{"formula": "rock-salt BaTe", "sg": "Fm-3m", "xc": "r²SCAN+rVV10", "formation energy per atom [eV/atom]": -2.1, "experiment": "formation enthalpy = -266 kJ/mol (NaCl type (B1), 298 K)"}
{"formula": "Zr5NiSb9", "sg": "P4/n", "xc": "r2SCAN", "formation energy per atom [eV/atom]": -0.6}
{"formula": "LaLu2Ag", "sg": "P4/mmm", "xc": "r2SCAN", "formation energy per atom [eV/atom]": -0.1}
{"formula": "barium bromide", "sg": "Amm2", "xc": "r²SCAN+rVV10", "formation energy per atom [eV/atom]": -2.6, "experiment": "BaBr2 (Pnma): formation enthalpy = -750 kJ/mol"}